Simulation summary

Crystal & Space group & System & Theory & Remark & E$_{f}$ [eV] \\
\hline
SrRuFeGe2 & I-4m2 & neutral Ru vacancy, 25-atom cell, from the pure elements & PBEsol & - & 0.83 \\
Ba4SrGaAl5 & P-6m2 & neutral Ga vacancy, 44-atom cell, from the pure elements & r2SCAN & - & 0.80 \\
La2TiIr4P3 & P-4m2 & neutral La-on-Ir antisite (site 3 of 3), 30-atom cell, from the pure elements & r2SCAN & - & 5.37 \\
Al2GaInN4 & I-42m & neutral gallium antisite on the nitrogen site (GaN), 40-atom simulation cell, with respect to the elemental phases & LDA & doubtful: it includes the strain energy of another functional's geometry & 7.00 \\
Ba$_{2}$ZnGa$_{4}$Si$_{3}$ & #115 & neutral Si vacancy (4-fold site), 30 atoms per supercell, pure elements as reference & vdW-DF2 & doubtful: it includes the strain energy of another functional's geometry & -0.95 \\
Nb$_{4}$WMo$_{5}$ & #123 & neutral Mo vacancy (site 1 of 3), 40 atoms per supercell, pure elements as reference & r2SCAN & - & 3.07 \\
W$_{2}$Se$_{3}$Te & #25 & neutral W vacancy (site 4 of 4), 24 atoms per supercell, pure elements as reference & HSE06 & doubtful: it includes the strain energy of another functional's geometry & 4.41 \\
Ba$_{2}$Pt$_{6}$SnGe & #12 & neutral Ge antisite on the Pt site (site 2 of 2), 30 atoms per supercell, pure elements as reference & r2SCAN & - & 0.96 \\
2H-WTe2 & P63/mmc & neutral W interstitial, 24-atom cell, Te-rich & r2SCAN+rVV10 & - & 3.57 \\
In$_{2}$GaTe$_{2}$Se & #107 & neutral Te vacancy (next to 4 Ga and 2 In), 30 atoms per supercell, pure elements as reference & PBEsol & - & 0.96 \\
Ca$_{3}$SnF$_{2}$ & #63 & neutral F vacancy, 24 atoms per supercell, pure elements as reference & r2SCAN+D3(BJ) & - & 6.76 \\
Ba$_{8}$SrPt$_{4}$ & #2 & neutral Ba vacancy (site 1 of 4), 26 atoms per supercell, pure elements as reference & HSE06 & doubtful: it includes the strain energy of another functional's geometry & 2.41 \\
SrCaRu$_{2}$Ge$_{2}$ & #99 & neutral Ca vacancy, 24 atoms per supercell, pure elements as reference & LAK & doubtful: it includes the strain energy of another functional's geometry & 1.85 \\
Sn$_{2}$SiGe$_{3}$ & #119 & neutral Ge vacancy (next to 4 Sn), 30 atoms per supercell, pure elements as reference & HSE06 & doubtful: it includes the strain energy of another functional's geometry & 1.62 \\
La2ScPt3Si4 & P-4m2 & neutral Sc-on-Pt antisite (5-fold site), 30-atom cell, from the pure elements & PBEsol & - & 2.88 \\
HfTa$_{4}$VC$_{4}$ & #166 & neutral Ta vacancy (site 1 of 2), 40 atoms per supercell, pure elements as reference & PBEsol & - & 5.76 \\
Sr3Nb4O12 & Im-3 & neutral Nb vacancy, 38-atom cell, from the pure elements & HSE06 & doubtful: it includes the strain energy of another functional's geometry & 7.17 \\
Hf$_{2}$NiSi$_{2}$ & #127 & neutral Ni vacancy, 30 atoms per supercell, pure elements as reference & BEEF-vdW & doubtful: it includes the strain energy of another functional's geometry & 2.87 \\
NaBa$_{4}$CuC$_{2}$O$_{10}$ & #121 & neutral C vacancy, 36 atoms per supercell, pure elements as reference & PBEsol & - & 6.55 \\
Zr3Nb4N7 & Cm & neutral Nb vacancy (site 1 of 4), 42-atom cell, from the pure elements & PET-OMat-S (machine-learned potential) & - & 0.57 \\
CsCrVCl6 & P312 & neutral Cl vacancy, 27-atom cell, from the pure elements & SCAN+rVV10 & doubtful: it includes the strain energy of another functional's geometry & 3.15 \\
Y$_{5}$CN$_{4}$ & #166 & neutral Y vacancy (site 1 of 3), 30 atoms per supercell, pure elements as reference & HSE06 & doubtful: it includes the strain energy of another functional's geometry & 10.07 \\
Hf$_{5}$Ta$_{2}$C$_{7}$ & #12 & neutral C vacancy (site 1 of 4), 42 atoms per supercell, pure elements as reference & HSE06 & doubtful: it includes the strain energy of another functional's geometry & 1.25 \\
La$_{6}$GeBi$_{2}$Te$_{3}$ & #12 & neutral Ge antisite on the Bi site, 36 atoms per supercell, pure elements as reference & HSE06 & doubtful: it includes the strain energy of another functional's geometry & 0.39 \\